DFT results

1. TiGeO4 in I-4: CAM-B3LYP calculated minimum direct band gap 9.559 eV, median optical transition energy 13.74 eV
2. monoclinic SnBa₂O₂S₂ in No. 11: evGW0@r2SCAN calculated minimum direct band gap 4.261 eV
3. triclinic C₅H₄N₂O₃Te₂ in No. 2: r2SCAN+D3(BJ) calculated minimum direct band gap 2.156 eV
4. orthorhombic NbLi₃S₂Se₂ in No. 35, (100)-plane biaxial strain: -0.8%: SOGGA calculated minimum direct band gap 2.759 eV
5. LiAgScAlS4 in I-4: DFT (PBEsol) calculated minimum direct band gap 2.437 eV
6. Ba2MoO5 in I4mm: hybrid DFT (HSE06) calculated minimum direct band gap 4.812 eV
7. orthorhombic CO₂ in No. 60: r2SCAN-L calculated minimum direct band gap 6.843 eV
8. monoclinic Sc₅RbTe₈ in No. 12, +2% [100] uniaxial strain, lateral dimensions fixed: SOGGA11 calculated minimum direct band gap 0.638 eV
9. triclinic Pb₄Sb₆S₁₃ in No. 1, at p = 0.5 GPa: HISS+SOC calculated minimum direct band gap 1.705 eV, hole effective mass mh* harmonically averaged over directions 1.118 mₑ
10. Cu4ZrS4 in I-42m: hybrid DFT (HSE06) calculated minimum direct band gap 2.946 eV, median optical transition energy 5.418 eV
11. imiterite (HgAg₂S₂): r2SCANh calculated minimum direct band gap 1.478 eV
12. tetragonal FeO₄ in No. 121: r2SCAN+D3(BJ) calculated minimum direct band gap 0.989 eV